Simulation summary

## amorphous SiO2 with 4.1 OH nm⁻² after the reaction O-H* + WF6 → O-WF5* + HF, reaction WF5* + H2 → WHF4* + HF, 1.45 nm² cell, gas at 10 Pa
transition-state theory on ωB97M-V//r2SCAN+rVV10 results
remark: not checked against measurements; one patch of a glass that a learned potential made; the reference surface relaxed to a lower form; the slab has a lower form
log10(r_net / s⁻¹) per site at 150 °C, competing reactions neglected: -18.5
log10(r_net / s⁻¹) per site at 250 °C, competing reactions neglected: -14.5
log10(r_net / s⁻¹) per site at 350 °C, competing reactions neglected: -11.8
log10(r_net / s⁻¹) per site at 450 °C, competing reactions neglected: -9.9